Calculated properties

[DFT (r2SCAN)] Sn3Ti7H2 (space group Cmmm, No. 65) (remark: the magnetic order is undecided): net magnetic moment μ = 0.00 μ_B/atom
[DFT (r2SCAN)] PrPdGa3 (space group I-4m2) (remark: 4f moments left out): net magnetic moment μ = 0.00 μ_B/atom
[DFT (r2SCAN)] MnMoV6 (space group P4/mmm, No. 123): net magnetic moment μ = 0.00 μ_B/atom
[hybrid DFT (HSE06)] Pt2Y2O7 (space group Fd-3m, No. 227): net magnetic moment μ = 0.00 μ_B/atom
[HSE06+D3] Tl3SbBr6 (space group P21/c, No. 14): net magnetic moment μ = 0.00 μ_B/atom
[hybrid DFT (HSE06)] Ag2ZnIn2S5 (space group Cm): net magnetic moment μ = 0.00 μ_B/atom
[DFT (r2SCAN)] Ti3C2 (space group P-3m1, No. 164): net magnetic moment μ = 0.00 μ_B/atom
[DFT (r2SCAN)] TcNbZr (space group P4/nmm, No. 129): net magnetic moment μ = 0.00 μ_B/atom
[DFT (r2SCAN)] Ru5CuAl6 (space group P-3m1): net magnetic moment μ = 0.00 μ_B/atom
[DFT (r2SCAN)] Ga2Ni3Tm (space group P6/mmm, No. 191) (remark: 4f moments left out): net magnetic moment μ = 0.00 μ_B/atom
[DFT (r2SCAN)] YPdAl (space group Pnma): net magnetic moment μ = 0.00 μ_B/atom
[DFT (r2SCAN)] Ga2TiO5 (space group Pnma): net magnetic moment μ = 0.00 μ_B/atom